| crystal | case | theory | result |
|---|---|---|---|
| gaseous SeCl(SMe) | name: chloro(methanethiolato)selenium | ωB97M-V//ωB97X-D3(BJ) | selenium 4p content of the orbital vacated by vertical electron removal 71 %; chlorine 3p content of the orbital vacated by vertical electron removal 17 %; sulfur 3p content of the orbital vacated by vertical electron removal 6 %; r$_{rms}$ of the orbital vacated on vertical ionisation 1.8 Å |
| gaseous H2Se | name: hydrogen selenide | ωB97M-V//ωB97X-D3(BJ) | selenium 4p content of the orbital vacated by vertical electron removal 100 %; r$_{rms}$ of the orbital vacated on vertical ionisation 1.4 Å |